Formula; Symmetry; System; Theory; Remark; Energy of formation [eV per atom]
3R-MoS2; No. 160; sheet, number of layers: 1; LDA; doubtful: it includes the strain energy of another functional's geometry; -1.04
Cd6Te5Se; No. 157; -; PBE; -; -0.48